## Sr3ZnIn in Cmcm, (001)-oriented surface, 8.5 Å thick film
DFT-PBEsol results
surface energy per unit area: 0.56 J m-2

## UHg2 in P6/mmm, (11-20)-oriented surface, 7.6 Å thick film
hybrid DFT (HSE06) results
remark: doubtful: it includes the strain energy of another functional's geometry
surface energy per unit area: 0.88 J m-2

## MgHfZn in P4/nmm, (100) surface, 4.8 Å film
hybrid DFT (HSE06) results
remark: doubtful: it includes the strain energy of another functional's geometry
surface energy per unit area: 1.39 J m-2

## LaSc2Rh9 in C2/m, (100)-oriented surface, 12.6 Å thick film
PET-OMAD-S (machine-learned potential) results
surface energy per unit area: 1.72 J m-2

## Ta6Mo in I4/mmm, (101)-oriented surface, 9.6 Å thick film
SevenNet-l3i5 (machine-learned potential) results
surface energy per unit area: 2.35 J m-2

## Ti5AlPb2 in I4/mcm, (101)-oriented surface, 4.6 Å thick film
WC results
remark: doubtful: it includes the strain energy of another functional's geometry
surface energy per unit area: 1.60 J m-2

## HfTa2MoC3 in R3m, (11-20)-oriented surface, 6.2 Å thick film
DFT-PBEsol results
surface energy per unit area: 3.54 J m-2

## Nb3W4Mo in P4mm, (110)-oriented surface, 6.7 Å thick film
DFT (r2SCAN) results
surface energy per unit area: 3.08 J m-2

## BeZnS2 in Cm, (11-20)-oriented surface, 7.2 Å thick film
DFT (r2SCAN) results
surface energy per unit area: 0.50 J m-2

## Co2Hf3Si4 in C2/m, (110)-oriented surface, 14.2 Å thick film
DFT-PBEsol results
surface energy per unit area: 2.23 J m-2

## TiPtAu in P4/nmm, (101)-oriented surface, 9.3 Å thick film
DFT (r2SCAN) results
surface energy per unit area: 2.19 J m-2

## V9Ir in C2/m, (010)-oriented surface, 8.4 Å thick film
BEEF-vdW results
remark: doubtful: it includes the strain energy of another functional's geometry
surface energy per unit area: 2.69 J m-2

## YGe in I41/amd, (001) surface, 21.3 Å film
PET-MAD-S 1.6 (machine-learned potential) results
surface energy per unit area: 1.02 J m-2

## MgZrPdAg in F-43m, (110)-oriented surface, 9.3 Å thick film
DFT-PBEsol results
surface energy per unit area: 1.42 J m-2

## WPt3 in P63/mmc, (10-10) surface, 9.5 Å film
SCAN+rVV10 results
remark: doubtful: it includes the strain energy of another functional's geometry
surface energy per unit area: 2.25 J m-2

## Ca5Pd4Ag in P4/mmm, (101)-oriented surface, 13.7 Å thick film
hybrid DFT (HSE06) results
remark: doubtful: it includes the strain energy of another functional's geometry
surface energy per unit area: 1.10 J m-2

## SrPdF6 in R-3m, (11-20) surface, 3.6 Å film
SevenNet-l3i5 (machine-learned potential) results
surface energy per unit area: 0.22 J m-2

## CsO3Br in R3m, (11-20)-oriented surface, 9.7 Å thick film
r2SCAN+D4 results
surface energy per unit area: 0.27 J m-2

## NbW2Mo8 in C2/m, (100)-oriented surface, 11.2 Å thick film
DFT (r2SCAN) results
surface energy per unit area: 3.70 J m-2

## Sc4Te4Se in C2/m, (110)-oriented surface, 7.5 Å thick film
DFT (LDA) results
remark: doubtful: it includes the strain energy of another functional's geometry
surface energy per unit area: 1.08 J m-2

## Sr2Pt2Pd2P3 in I-4m2, (100)-oriented surface, 6.3 Å thick film
r2SCAN+D3(BJ)-ATM results
remark: doubtful: it includes the strain energy of another functional's geometry
surface energy per unit area: 1.40 J m-2

## Na2LiCoH6 in P-3m1, (11-20) surface, 10.0 Å film
r2SCAN+rVV10 results
surface energy per unit area: 0.53 J m-2

## FrAsH in C2/m, (010) surface, 5.7 Å film
PET-MAD-S 1.6 (machine-learned potential) results
surface energy per unit area: 0.27 J m-2

## YZrCo2 in P4/mmm, (110)-oriented surface, 9.0 Å thick film
DFT (r2SCAN) results
remark: doubtful: it includes the strain energy of another functional's geometry
surface energy per unit area: 2.00 J m-2

## IrRhAl2 in Fm-3m, (110)-oriented surface, 8.4 Å thick film
hybrid DFT (HSE06) results
remark: doubtful: it includes the strain energy of another functional's geometry
surface energy per unit area: 2.16 J m-2

## CoAl3 in P6_3/mmc, (0001)-oriented surface, 3.7 Å thick film
MEAM (force field) results
surface energy per unit area: 1.69 J m-2

## SiO2 in P21/c, (001) surface, 12.3 Å film
DFT-PBEsol results
surface energy per unit area: 0.55 J m-2
expt.: SiO2 (phase not stated): mean surface energy = 0.2577 J/m² (powder, filler surface in air, sum of dispersion and polar components, gravimetric wetting measurement)

## ordered Sr3In0.5Al0.5 in I4/mmm, (100)-oriented surface, 5.7 Å thick film
DFT-PBEsol results
surface energy per unit area: 0.46 J m-2

## Mg5Rh6Cu in Immm, (001) surface, 13.0 Å film
WC results
remark: doubtful: it includes the strain energy of another functional's geometry
surface energy per unit area: 1.79 J m-2

## Au6Cu3Ga2 in P-1, (100)-oriented surface, 4.6 Å thick film
hybrid DFT (HSE06) results
remark: doubtful: it includes the strain energy of another functional's geometry
surface energy per unit area: 0.96 J m-2

## La6GeTe3S2 in C2/m, (010) surface, 12.9 Å film
SevenNet-l3i5 (machine-learned potential) results
surface energy per unit area: 0.56 J m-2

## Sc5RhGa4 in P4/mmm, (101)-oriented surface, 12.9 Å thick film
WC results
remark: doubtful: it includes the strain energy of another functional's geometry
surface energy per unit area: 1.69 J m-2